Computed values

1. Mn3Pt4Cu (space group P4/mmm): DFT (PBEsol) (remark: not the ground state) mean atomic volume 14.0 Å³ per atom
2. In2AlPAs2 (space group P3m1): DFT (PBEsol) me* 0.04 m_0